First-principles data

When SnBa2GeF12 (space group C2/m, monoclinic) is calculated with HSE06@PBE, the calculated smallest direct gap is 7.721 eV.
We ran PBE0@PBE on AlGe2TaO6 (space group Fm-3m) (at 2 GPa) and found that its calculated bandgap energy is 3.81 eV.
We ran GGA-PBE on MoVNbSc (space group Pm, monoclinic) and found that its mean atomic volume is 17.1 Å^3/atom.
When CrMnP2 (space group P-3m1) (on the lattice of CrMnAs2) is calculated with GGA-PBE, the magnetization M is 1.37 μ_B/atom.